First-principles data

r²SCAN+rVV10 run on α-AlF₃(011̄2) with one extra AlF₃ formula unit, ligand transfer F* + Ga(NMe2)3 → NMe2* + GaF(NMe2)2, which hands NMe2 to the added Al atom (originally bonded to 5 F), in-plane supercell area: 1.92 nm2 (remark: the product has a lower form) finished: length of the newly formed N-Al bond in the product = 1.75 Å